Calculated properties

crystal; space group; theory; result
LiGeNbO5; No. 62; DFT (r2SCAN); "b-axis electron effective mass 1.5 m_0; electron effective mass along a 2.5 m_0"
C6H7ClN2O3; No. 14; r2SCAN+rVV10; "average C Bader charge 0.42 e; average H Bader charge 0.19 e; average O Bader charge -0.70 e; average N Bader charge -0.50 e; average Cl Bader charge -0.76 e"